First-principles data

Formula  Symmetry  Functional  Shear modulus [GPa]  Young's modulus [GPa]
Sr4CoTaO8  Cmmm  DFT-r2SCAN  84  211
ThCoGe  Pnma  DFT-r2SCAN  58  144